Within DFT-LDA, Rb2K2ZnP2 (space group No. 166) (+2.4% uniaxial strain along [1-100]) is found to have a computed band gap of 0.83 eV.